DFT results

gaseous [WCl5]2 by PBE0-D3(BJ) (remark: a ground state's spin is unsure) → min. d(W-Cl) (central atom–ligand) 2.256 Å, r_max(W–Cl), central atom to ligand 2.515 Å, IAO charge on the central W 1.22 e, QTAIM charge on the central W 2.34 e, internuclear distance between the central atoms 3.800 Å
gaseous WCl3(OH)3 by PBE0-D3(BJ) → min. d(W-Cl) (central atom–ligand) 2.289 Å, r_max(W–Cl), central atom to ligand 2.388 Å, distance from the central W to the ligand O atom 1.852 Å, IAO charge on the central W 1.79 e, QTAIM charge on the central W 2.99 e